DFT results

Crystal, Space group, System, Theory, Remark, E_surf [J m⁻²]
AuBi2Sb, R-3m, "(10-10) surface, 7.4 Å film", PET-OMAD-S (machine-learned potential), -, 0.44
Ir2Co5, C2/m, "(001) surface, 16.8 Å film", DFT-r2SCAN, -, 2.47
MgScS2, R-3m, "(11-20)-oriented surface, 10.8 Å film", PET-MAD-S 1.6 (machine-learned potential), -, 1.11
Ni6SbTe2, I4mm, "(100) surface, 3.8 Å film", BEEF-vdW, doubtful: it includes the strain energy of another functional's geometry, 1.03
Rh2Sn3, P63/mmc, "(11-20)-oriented surface, 6.3 Å film", DFT-r2SCAN, -, 1.15
La2InGa, P4/mmm, "(110)-oriented surface, 5.4 Å film", r2SCAN+rVV10+SOC, -, 0.97
HfTaCN, P3m1, "(11-20)-oriented surface, 6.2 Å film", PET-MAD-S 1.6 (machine-learned potential), -, 3.21
LaTiAlGe2, I-4m2, "(100)-oriented surface, 6.1 Å film", PET-OMat-S (machine-learned potential), -, 1.26